{"compound": "reactant complex of the gas-phase ligand exchange Mo(N(CH3)2)4 + Al(CH3)3 → Mo(N(CH3)2)3(CH3) + Al(N(CH3)2)(CH3)2", "system": "spin multiplicity 1", "method": "ωB97X-V", "remark": "spin-contaminated", "sum of Hirshfeld charges on the atoms of the first reactant [e]": 0.28}